DFT results

According to rev-vdW-DF2, a layer of atomic H on the Si-terminated C49-TiSi2(021) surface (axes a < c < b, 9.8 H atoms/nm²) (remark: this method missed its lab check on pure metals; the real surface would probably be partly covered by its own adatoms) has a ΔE$_{ads}$ per H atom referenced to ½ H$_2$(g), exothermic negative of -0.22 eV.